DFT results

TiNb2TaCo4Si4 (Pmm2) by HISS (remark: doubtful: it includes the strain energy of another functional's geometry) → energy of mixing from Ti3TaCo4Si4 and Nb3TaCo4Si4 in the Pmm2 structure 271.7 meV/atom